Simulation summary

| Compound | Space group | Functional | Calculated band gap [eV] |
|---|---|---|---|
| CrLi3H2O2 | #65 | PBE0 | 5.01 |